orthorhombic Ba-Au compound BaAu [Pnma, No. 62] was studied in PBEsol + SOC, where its plasma energy (a) equals 2.1 eV, its plasma energy (b) equals 2.7 eV and its plasma energy (c) equals 2.4 eV.
hexagonal lithium iridium silicide Li₂IrSi₃ [P6₃/mmc, No. 194] was studied in r²SCAN, where its plasma energy (a) equals 4.0 eV and its plasma energy (c) equals 4.7 eV.
Within r²SCAN, orthorhombic vanadium boride V₅B₆ [Cmmm, No. 65] is found to have a plasma energy of 4.2 eV, a root mean square Fermi speed of 0.42 ×10⁶ m/s, a coupling weighted logarithmic mean phonon energy of 43 meV, a coupling weighted root mean square phonon energy of 51 meV, a lambda times mean square phonon energy of 630 meV² and a phonon energy below which half of lambda lies of 39 meV.
Within r²SCAN, trigonal titanium oxide Ti₆O [P-31c, No. 163] is found to have a plasma energy (a) of 2.1 eV and a plasma energy (c) of 2.2 eV.
tetragonal Y-Ag compound YAg₂ [I4/mmm, No. 139] was studied in r²SCAN, where its plasma energy equals 4.6 eV, its root mean square Fermi speed equals 0.66 ×10⁶ m/s, its states of both spins at Fermi level equals 0.39 per eV per atom, its electron phonon coupling lambda equals 0.19, its transport electron phonon coupling equals 0.20 and its phonon energy below which half of the transport coupling lies equals 11 meV.
DyAuIn [P-62m] was studied in r²SCAN, where its plasma energy equals 3.4 eV, its root mean square Fermi speed equals 0.56 ×10⁶ m/s, its states of both spins at Fermi level equals 0.32 per eV per atom, its electron phonon coupling lambda equals 0.30, its transport electron phonon coupling equals 0.41 and its phonon energy below which half of the transport coupling lies equals 7.5 meV.
Within r²SCAN, CaZnSn [P63mc] is found to have a plasma energy of 1.6 eV, a root mean square Fermi speed of 0.54 ×10⁶ m/s, a coupling weighted logarithmic mean phonon energy of 13 meV, a coupling weighted root mean square phonon energy of 16 meV, a lambda times mean square phonon energy of 21 meV² and a phonon energy below which half of lambda lies of 13 meV.
Within PBEsol + SOC, orthorhombic barium bismuth antimonide Ba₂BiSb₂ [Immm, No. 71] is found to have a plasma energy of 3.3 eV, a root mean square Fermi speed of 0.61 ×10⁶ m/s, a states of both spins at Fermi level of 0.41 per eV per atom, an electron phonon coupling lambda of 0.83, a transport electron phonon coupling of 0.96 and a phonon energy below which half of the transport coupling lies of 7.1 meV.